With PBEsol, we obtain for Fe$_{4}$Ir (#87) a bulk modulus of 211 GPa.
With HSE06, we obtain for ReRh$_{2}$ (#71) a bulk modulus of 349 GPa.
Calculations on CaInF$_{6}$ (#225) with PET-MAD-S 1.6 (machine-learned potential) yield a bulk modulus of 56 GPa.
With PBEsol, we obtain for PtSn$_{3}$S$_{7}$Se (#160) a bulk modulus of 42 GPa.
Calculations on MoRh$_{2}$Al (#139) with MACE-MPA-0 (machine-learned potential) yield a bulk modulus of 213 GPa.
With PET-OMAD-S (machine-learned potential), we obtain for Al$_{3}$As$_{2}$Sb (#36) a bulk modulus of 61 GPa.
With PBEsol, we obtain for PdCu4Sn (F-43m) a bulk modulus of 146 GPa.
Calculations on ordered In$_{0.2}$Ga$_{0.8}$As$_{0.4}$Sb$_{0.6}$ (#44) with MACE-MPA-0+D3(BJ) (machine-learned potential) yield a bulk modulus of 54 GPa.
Calculations on Mo3Cu (P2/m) with PBEsol yield a bulk modulus of 245 GPa.
Calculations on In4Bi3Sb (P-43m) with PET-OMAD-S (machine-learned potential) yield a bulk modulus of 38 GPa.
Calculations on PdAuCuIn (#47) with PET-OMat-S (machine-learned potential) yield a bulk modulus of 123 GPa.
With MACE-MPA-0 (machine-learned potential), we obtain for ordered HfAs$_{0.5}$P$_{0.5}$ (#160) a bulk modulus of 131 GPa.
With PBEsol, we obtain for ordered BaAl$_{0.5}$Ga$_{1.5}$O$_{4}$ (#1) a bulk modulus of 81 GPa.
Calculations on NbZr$_{3}$C$_{4}$ (#47) with MACE-MPA-0 (machine-learned potential) yield a bulk modulus of 291 GPa.
Calculations on HfPbGe$_{2}$O$_{8}$ (#65) with PBEsol yield a bulk modulus of 203 GPa.
With HSE06, we obtain for RuPdNi$_{2}$Si$_{2}$ (#99) a bulk modulus of 232 GPa.